First-principles data

the gas-phase dissociative ionization e⁻ + FeCp(CO)2 → FeCp(CO)⁺ + CO + 2 e⁻ was studied in r2SCAN-D4//ωB97X-D3(BJ) (remark: not checked against measurements; a ground state's spin is unsure), where its thermochemical threshold energy at 0 K equals 9.38 eV.